First-principles data

* 2H-AlP, (0001) biaxial strain, ε = -0.75%: CHGNet 0.3.0 (machine-learned potential) strain energy 0.215 meV atom⁻¹, mean in-plane normal stress in the tension-positive convention -0.157 GPa
* Ca₂BiInS₅ (calcium bismuth indium sulfide) [Cmc2₁]: HSE12 calculated lowest direct bandgap 3.081 eV
* Sr₂VNbO₆ (strontium vanadium niobium oxide) [C2/m], opposite spins on successive (001) layers: GGA-PBEsol volume 12.1 Å³/atom
* Ti3Fe2Ag [P4/mmm]: OFR2 DOS near EF (about ±0.2 eV) 0.690 states/eV per atom
* intermetallic Y₃NiZn₂Al₃ [P6̄2m], under uniaxial strain of +2% in the [0001] direction, other dimensions fixed: GGA-PBEsol calculated Eg 0.00 eV
* C6H17BiN2O5 [P-1]: HSE06+D3 electron effective mass m* 1.66 m0
* As2 Bi1 Sb3 Y6 [C2/m], (001) biaxial strain, ε = -1.5%: r²SCAN volume 27.9 Å³/atom
* GaNbO₄ (gallium niobium oxide) [C2/m], (001) biaxial strain, ε = +4.5%: HSE calculated Eg 4.97 eV
* Bi-IV: optB88-vdW DOS near EF (about ±0.2 eV) 0.552 states/eV per atom
* Cd2 Ge2 P1 Sb3 [C2]: MACE-MPA-0 (machine-learned potential) (remark: without LO-TO splitting) highest-frequency Γ mode without LO–TO splitting 286 cm⁻¹
* Na5AuAs2 [R-3m]: MACE-MPA-0 (machine-learned potential) volume 23.7 Å³/atom
* La₂Pt₂Pd₄B (lanthanum platinum palladium boride) [I4/mmm]: PET-MAD-S 1.6 (machine-learned potential) wavenumber of the lowest-lying optical phonon at the Brillouin zone centre (negative if imaginary) 57.31 cm⁻¹
* C₁₂H₉NOS₂ [P2₁/c], 2 GPa: HISS calculated lowest direct bandgap 3.693 eV, reciprocal of the direction-averaged inverse hole effective mass 1.441 m0
* intermetallic Mn₄PdFe [Amm2]: GGA-PBEsol (remark: doubtful) DOS near EF (about ±0.2 eV) 1.105 states/eV per atom, spin polarization near EF 1.19 %, largest on-site spin moment 1.647 μ_B
* Ge1 La1 Pt1 Si1 [Cmcm]: GGA-PBEsol wavenumber of the lowest-lying optical phonon at the Brillouin zone centre (negative if imaginary) 56.07 cm⁻¹
* Cd2Mg2SeTe3 [P3m1]: SevenNet-l3i5 (machine-learned potential) formation enthalpy -0.73 eV per atom